r²SCAN predicts that tetragonal Na2LiPO4 (I-42m) has a formation enthalpy of -2.36 eV per atom.